DFT results

Compound	System	Theory	Remark	Result
CO2 on silicon-terminated tetragonal WSi2(112) with a pre-existing CO coverage of 9.6 per nm²	1.24 nm² surface supercell	rev-vdW-DF2	the surface itself rearranges; the layer rearranges into a lower form than its reference; an adsorbed state may be short-lived; the layer has a lower arrangement that the search missed; the search may have missed a lower arrangement of the layer; may include a further rebuilding of the surface; the layer is metastable	net Bader charge on the adsorbate -0.01 e; work function change on adsorption -0.29 eV; highest harmonic wavenumber of the adsorbate 2349 cm-1
O-precovered Rh(111) (11.9 O per nm²) with adsorbed CO	1.01 nm² surface supercell	rev-vdW-DF2	-	net Bader charge on the adsorbate 0.00 e; work function change on adsorption -0.13 eV; highest harmonic wavenumber of the adsorbate 2040 cm-1
Ta(NtBu)(NEt2)3 adsorbed on bare Pd(111)	coverage 0.61 per nm², intact	r²SCAN+rVV10	-	net Bader charge on the adsorbate 0.43 e; work function change on adsorption -1.49 eV
MoCl4 adsorbate on Si-terminated Mo3Si(110) bearing 7.4 Cl atoms nm⁻²	1.35 nm² surface supercell	rev-vdW-DF2	the layer rearranges into a higher form than its reference, and a lower one may exist	net Bader charge on the adsorbate -0.78 e; work function change on adsorption 0.23 eV; highest harmonic wavenumber of the adsorbate 346 cm-1
NiCl2 adsorbed on Ni/Si-terminated NiSi(111) precovered with 2.6 Si per nm²	1.16 nm² cell	rev-vdW-DF2	it may split as it lands	net Bader charge on the adsorbate -1.36 e; work function change on adsorption 0.21 eV; highest harmonic wavenumber of the adsorbate 286 cm-1
MoCl5(ads) on surface-fluorinated wurtzite-structure ZnO(10-10) with 11.9 F per 100 Å²	non-dissociative adsorption, θ = 0.75 nm⁻²	r²SCAN+rVV10	partly dissociated, with a bond stretched by over 18%; the surface is metastable, as it has a lower form; at best metastable, as a reacted form is lower in r2SCAN+rVV10; a bond of the surface opens	net Bader charge on the adsorbate -0.42 e; vacuum level shift on adsorption -0.19 eV; magnitude of the adsorbate's Hirshfeld spin moment 1.05 μB
dicobalt hexacarbonyl tert-butylacetylene adsorbed on hydroxylated hexagonal La2O3(0001), with 10.0 OH per nm²	coverage 0.83 per nm², intact	r²SCAN+rVV10	one of several forms of this termination; the surface is metastable, as it has a lower form; a bond of the surface opens	net Bader charge on the adsorbate -0.37 e; vacuum level shift on adsorption 1.82 eV
SF6 on anatase TiO2(101) fluorinated to 5.2 nm⁻² terminal F plus 5.2 nm⁻² bridging F	non-dissociative adsorption, θ = 0.86 nm⁻²	r²SCAN+rVV10	-	net Bader charge on the adsorbate 0.00 e; vacuum level shift on adsorption -0.07 eV